## K3P7 (R3m, #160)
DFT (r2SCAN) results
formation energy: -0.46 eV/atom

## La2Pd2O5 (P4_2/m, #84)
DFT (r2SCAN) results
formation energy: -2.40 eV/atom

## U2BN (R-3m, #166)
DFT-PBE results
formation energy: -0.74 eV/atom

## Ti2InN MAX phase
DFT-PBE results
magnetic moment: 0.00 μB/atom

## SrH (P-3m1)
HSEsol results
magnetic moment: 0.00 μB/atom

## CaYAlO4 (P4/nmm, #129)
DFT (r2SCAN) results
density: 4.63 g/cm³
energy above competing phases: 11 meV/atom
cohesive energy: 6.53 eV/atom

## Cr2OsSi (F-43m, #216)
DFT (r2SCAN) results
largest atomic moment: 2.41 μB
magnetisation: 0.00 T
size of the spin polarisation at Fermi level: 98 %
lead of parallel spins over the best other order: -221 meV per magnetic atom

## LuCoGa4Al (P4/mmm)
DFT (r2SCAN) results
formation energy: -0.42 eV/atom

## InZrF6 (Fm-3m, #225)
DFT (r2SCAN) results
density: 3.29 g/cm³
energy above competing phases: 169 meV/atom
cohesive energy: 4.97 eV/atom

## Si2O3(SO4) (Cm)
r²SCAN0 results
calculated band gap: 8.96 eV

## CsPt2Se3 (R-3m, #166)
r²SCAN+rVV10 results
volume: 27.9 Å³/atom

## LiSnS2 (Fd-3m, #227)
DFT-PBEsol results
volume: 18.9 Å³/atom